{"compound": "Ta4Ni7Ir", "space_group": "C2/m", "method": "r²SCAN", "density of states within about 0.4 eV of the Fermi level [states/eV per atom]": 0.938, "highest zone-centre vibration of the computed cell [cm⁻¹]": 249.3, "energy of mixing from TaIr2 and TaNi2 in the Cmmm structure [meV/atom]": -17.80}
{"compound": "Sr2LaRu3O9 (strontium lanthanum ruthenium oxide)", "space_group": "No. 164", "method": "r²SCAN", "density of states within about 0.4 eV of the Fermi level [states/eV per atom]": 0.363, "spin polarisation near the Fermi level [%]": -72.19, "highest zone-centre vibration of the computed cell [cm⁻¹]": 679.0, "largest spin moment on one atom [μB]": 1.095}
{"compound": "Zr3AlCN", "space_group": "P-3m1", "method": "GGA-PBEsol", "density of states within about 0.4 eV of the Fermi level [states/eV per atom]": 0.388, "shear modulus (Hill average) [GPa]": 106.4, "Young's modulus (Hill average) [GPa]": 261.6, "elastic constant C11 [GPa]": 306.6, "elastic constant C12 [GPa]": 80.71, "elastic constant C13 [GPa]": 102.8}
{"compound": "InGa5PBi5", "space_group": "No. 25", "method": "TASK", "density of states within about 0.4 eV of the Fermi level [states/eV per atom]": 0.059}